Within DD-r²SCANH with spin-orbit coupling, SnGe2O6 (P-31m) is found to have a difference between the lowest direct and fundamental band gaps (E_dir − E_g) in DD-r2SCANH of 0.03 eV.
Sr3BeO4 (R-3c) was studied in DD-r²SCANH with spin-orbit coupling, where its difference between the lowest direct and fundamental band gaps (E_dir − E_g) in DD-r2SCANH equals 0.00 eV.